Mn2Ni9Sb in P4/mmm, Pb substituting for Sb, 1 in 4 by GGA-PBEsol => substitution energy 1.33 eV
Ag4Ga4Se3S5 in P1, triclinic by GGA-PBEsol => longitudinal speed of sound in a polycrystal 4.242 km/s, transverse speed of sound in a polycrystal 1.996 km/s, elastic Debye temperature 238.1 K
inverse Heusler Mn2FeAl by GGA-PBEsol (remark: doubtful; without LO-TO splitting) => top optical phonon 383 cm-1
Rh2CoAl4 in P4/mmm, tetragonal, Ni replacing Rh (site 1 of 2), 1 in 8 by GGA-PBEsol => density of states within about 0.4 eV of the Fermi level 0.463 states/eV per atom, spin polarisation near the Fermi level -0.35 %, net spin moment of the cell 0.573 μB, largest spin moment on one atom 0.448 μB